Simulation summary

Formula	Case	Theory	Remark	Result
solid Zn(tmeda)Cl2	molecular solid, P21/c, 4 f.u. per primitive cell	PBE0-D4//rev-vdW-DF2	the same calculation in rev-vdW-DF2 missed its lab check on differences between like compounds; melting and decomposition are ignored; this method overstates metal-organics' vapor pressures, on average over tenfold	decadic logarithm of the saturation pressure p<sub>sat</sub> in Pa at 25 °C -4.2; decadic logarithm of the saturation pressure p<sub>sat</sub> in Pa at 150 °C 1.6; decadic logarithm of the saturation pressure p<sub>sat</sub> in Pa at 200 °C 3.0; decadic logarithm of the saturation pressure p<sub>sat</sub> in Pa at 250 °C 4.2; temperature at which the vapour pressure of the solid reaches 1 Torr 440 K
solid-phase Mn(CO)₅Br	molecular crystal in the Pnma structure, primitive cell containing 4 formula units	PBE0-D4//rev-vdW-DF2	the same calculation in rev-vdW-DF2 missed its lab check on differences between like compounds; melting and decomposition are ignored; this method overstates metal-organics' vapor pressures, on average over tenfold	decadic logarithm of the saturation pressure p<sub>sat</sub> in Pa at -25 °C -1.9; decadic logarithm of the saturation pressure p<sub>sat</sub> in Pa at 25 °C 1.0; decadic logarithm of the saturation pressure p<sub>sat</sub> in Pa at 75 °C 3.1; temperature at which the vapour pressure of the solid reaches 1 Torr 323 K
solid Al(hfac)3	molecular solid in P21/c, primitive cell of 4 formula units, assumed to pack like the corresponding chromium compound	rev-vdW-DF2	this method missed its lab check on differences between like compounds; melting and decomposition are ignored; this method overstates metal-organics' vapor pressures, on average over tenfold; a very soft mode may overstate the entropy and pressure; this functional's sublimation energies depend on the pseudopotentials	decadic logarithm of the saturation pressure p<sub>sat</sub> in Pa at -25 °C -1.9; decadic logarithm of the saturation pressure p<sub>sat</sub> in Pa at 25 °C 2.2; decadic logarithm of the saturation pressure p<sub>sat</sub> in Pa at 75 °C 5.0; temperature at which the vapour pressure of the solid reaches 1 Torr 298 K
solid Zr(C7H7)(C5H4Me) (C7H7 has SMILES C1=CC=C[CH-]C=C1)	molecular solid, P21/c, 4 f.u. per primitive cell	PBE0-D4//rev-vdW-DF2	the same calculation in rev-vdW-DF2 missed its lab check on differences between like compounds; melting and decomposition are ignored; this method overstates metal-organics' vapor pressures, on average over tenfold; a very soft mode may overstate the entropy and pressure	decadic logarithm of the saturation pressure p<sub>sat</sub> in Pa at 25 °C 0.9; decadic logarithm of the saturation pressure p<sub>sat</sub> in Pa at 75 °C 3.0; decadic logarithm of the saturation pressure p<sub>sat</sub> in Pa at 125 °C 4.6; decadic logarithm of the saturation pressure p<sub>sat</sub> in Pa at 175 °C 5.8; temperature at which the vapour pressure of the solid reaches 1 Torr 325 K
solid Zn(C11H25NPSe)2 (C11H25NPSe has SMILES CC(C)N=P([Se-])(C(C)(C)C)C(C)(C)C)	molecular crystal, space group P21	r2SCAN+rVV10//rev-vdW-DF2	the same calculation in rev-vdW-DF2 missed its lab check on differences between like compounds; melting and decomposition are ignored	decadic logarithm of the saturation pressure p<sub>sat</sub> in Pa at 25 °C -9.4; decadic logarithm of the saturation pressure p<sub>sat</sub> in Pa at 200 °C 0.3; decadic logarithm of the saturation pressure p<sub>sat</sub> in Pa at 250 °C 1.9; decadic logarithm of the saturation pressure p<sub>sat</sub> in Pa at 300 °C 3.2; temperature at which the vapour pressure of the solid reaches 1 Torr 531 K
solid Al(thf)Br3	molecular crystal, space group P21, an ordered model of a disordered crystal	r2SCAN+rVV10//rev-vdW-DF2	the same calculation in rev-vdW-DF2 missed its lab check on differences between like compounds; melting and decomposition are ignored	decadic logarithm of the saturation pressure p<sub>sat</sub> in Pa at 25 °C -2.5; decadic logarithm of the saturation pressure p<sub>sat</sub> in Pa at 75 °C 0.0; decadic logarithm of the saturation pressure p<sub>sat</sub> in Pa at 125 °C 1.9; decadic logarithm of the saturation pressure p<sub>sat</sub> in Pa at 175 °C 3.4; temperature at which the vapour pressure of the solid reaches 1 Torr 404 K
solid Sn(C5H8NS2)(Me)2Cl (C5H8NS2 has SMILES S=C([S-])N1CCCC1)	molecular solid, P-1, 2 f.u. per primitive cell	rev-vdW-DF2	this method missed its lab check on differences between like compounds; melting and decomposition are ignored; this method overstates metal-organics' vapor pressures, on average over tenfold; this functional's sublimation energies depend on the pseudopotentials	decadic logarithm of the saturation pressure p<sub>sat</sub> in Pa at 25 °C -4.2; decadic logarithm of the saturation pressure p<sub>sat</sub> in Pa at 100 °C 0.1; decadic logarithm of the saturation pressure p<sub>sat</sub> in Pa at 150 °C 2.1; decadic logarithm of the saturation pressure p<sub>sat</sub> in Pa at 200 °C 3.6; temperature at which the vapour pressure of the solid reaches 1 Torr 425 K
solid Ti(C5H5)2(CH3Se)2 (CH3Se has SMILES C[Se-])	molecular crystal, space group P41212, 4 formula units per primitive cell	PBE0-D4//rev-vdW-DF2	the same calculation in rev-vdW-DF2 missed its lab check on differences between like compounds; melting and decomposition are ignored; this method overstates metal-organics' vapor pressures, on average over tenfold	decadic logarithm of the saturation pressure p<sub>sat</sub> in Pa at 25 °C -3.6; decadic logarithm of the saturation pressure p<sub>sat</sub> in Pa at 150 °C 2.0; decadic logarithm of the saturation pressure p<sub>sat</sub> in Pa at 200 °C 3.5; decadic logarithm of the saturation pressure p<sub>sat</sub> in Pa at 250 °C 4.6; temperature at which the vapour pressure of the solid reaches 1 Torr 426 K